{"formula": "H-terminated Si(100)-(2×1) (one H per dimer atom)", "case": "one impact of a neutral 50 eV Ar atom, incident along the normal, on a line that passes 1.92 Å from Si 1.2 Å below the top and 0.14 Å from Si 2.5 Å below the top, slab at 0 K, depths below the host's highest atom, negative above it", "xc": "r²SCAN molecular dynamics", "remark": "one trajectory, not a mean", "E_kin of the projectile at 27 fs [eV]": 23.75, "E_kin of the projectile at 28.2 fs [eV]": 16.10, "E_kin of the projectile at 122.5 fs [eV]": 0.22, "E_kin of the projectile at 247.9 fs [eV]": 0.06, "E_kin of the projectile at 373.3 fs [eV]": 0.07, "E_kin of the projectile at 498.7 fs [eV]": 0.06}
{"formula": "Zr(OH)₂F-OZr(OH)₃ cluster model of ZrO₂ at the second transition state of Zr–O cleavage by F⁻(aq)", "case": "3 further explicit waters, etchant at 1 mol/L, a path on which the metal first binds the new group; at this point: Zr-O breaks", "xc": "B3LYP-D4/C-PCM", "zirconium–oxygen separation along the bond to the leaving group [Å]": 3.286, "absolute value of the imaginary frequency [cm-1]": 54}
{"formula": "pristine W(110)", "case": "reaction Hf(NMe2)4 → C8H23HfN4* + H* (by C-H scission; Hf(NMe2)4 = tetrakis(dimethylamido)hafnium) at a full inhibitor layer of butanoic acid (bound by nPrCOOH → C4H7O* + O* + ½ H2; 4.0 per nm²), at a gas pressure of 10 Pa, in a 1.48 nm² simulation cell", "xc": "transition-state theory on rev-vdW-DF2//r²SCAN+rVV10", "remark": "not checked against measurements; a product has no bond to the surface, and might desorb; an unconfirmed saddle; with estimated vibrations", "log10(k_rev/s⁻¹) at 250 °C": 10.7}
{"formula": "amorphous indium gallium zinc oxide with an atomic ratio of In:Ga:Zn = 1:3:6", "case": "O atom (bonded to 2 Ga and 1 Zn; 3.76 Å from the defect) at interstitial H (charge -1; as a hydroxyl; nearest metals Zn at 2.5 Å, Zn at 2.6 Å, Zn at 2.7 Å, Ga at 2.8 Å and Ga at 2.8 Å)", "xc": "HSE06 on r²SCAN geometries", "remark": "such values missed their lab check; a learned potential made the glass; metals trap two of the electrons, and in HSE06 such forms are almost never as stable as charge +1", "oxygen-17 quadrupolar coupling C_Q [MHz]": 5.85}
{"formula": "CCHCHCHCCH₂CH₂CHO(ads) → CCHCHCHCCH₂CH₂CO(ads) + H(ads) on the Rh(111) surface", "xc": "r²SCAN+rVV10//rev-vdW-DF2", "remark": "the same calculation in rev-vdW-DF2 missed its lab check; the slab's lower magnetic state isn't used", "transition-state energy relative to the adsorbed reactant [eV]": 0.14}
{"formula": "SiCl₄(ads) → SiCl₃(ads) + Cl(ads) on the Ru(0001) surface", "xc": "harmonic transition-state theory on r²SCAN+rVV10//rev-vdW-DF2", "remark": "the same calculation in rev-vdW-DF2 missed its lab check on barriers", "log10 k_fwd (s⁻¹) at 200 °C": 7.9, "log10 k_fwd (s⁻¹) at 300 °C": 8.8, "log10 k_fwd (s⁻¹) at 400 °C": 9.4, "log10 of the reverse rate coefficient in s⁻¹ per surface site at 300 °C, for unit coverages of the reacting species": -13.6, "log10 of the reaction probability per incident gas molecule at 300 °C": -0.3}
{"formula": "NiCp(NO) adsorbed on Al/Ni-terminated NiAl(110)", "xc": "detailed balance with unit sticking on RPBE//rev-vdW-DF2", "remark": "the same calculation in rev-vdW-DF2 missed its lab check on binding energies", "log10(k_des/s⁻¹) at 200 °C": 11.9, "log10(k_des/s⁻¹) at 300 °C": 12.9, "log10(k_des/s⁻¹) at 400 °C": 13.5}
{"formula": "amorphous HfO₂ with 6.7×10¹⁴ OH/cm²", "case": "inhibitor layer of pyrrole (bound by pyrrole + OH* → C4H4N* + H2O), 1.19 nm² of surface per supercell", "xc": "HSE06-D3(BJ)//r²SCAN+rVV10", "remark": "r2SCAN+rVV10 missed its lab check on layers' densities and losses; one patch of a glass that a learned potential made; the full layer is unfavourable at 200 °C and 100 Pa", "mean reaction energy of the molecules added between 2.5 and 3.3 per nm² [eV]": 0.41, "mean reaction energy of the molecules added between 3.3 and 4.2 per nm² [eV]": 1.12}